According to r2SCAN+rVV10, yellow-phase CsSnI$_{3}$ has an electron effective mass for density of states calculations of 1.95 m_0, a smallest principal value of the conduction-band effective mass tensor of 0.24 m_0, a heaviest principal electron mass of 20.3 m_0, an energy of the next band above the CBM at the same k-point, relative to the CBM of 0.01 eV, a hole density-of-states effective mass of 1.73 m_0 and an effective hole mass m$_{h}$* along the direction of smallest mass of 0.97 m_0.